Simulation summary

CoHfF6 (R-3) was studied in WC (remark: doubtful: it includes the strain energy of another functional's geometry), where its enthalpy of formation equals -2.93 eV/atom. Within PBEsol, AgTeS2 (Pmn21, #31) is found to have an enthalpy of formation of 0.01 eV/atom. AlTaO4 (Cmcm) was studied in BLYP, where its enthalpy of formation equals -3.01 eV/atom. Within mBEEF, Ag2SrO2 (P-3m1, #164) is found to have an enthalpy of formation of -1.17 eV/atom.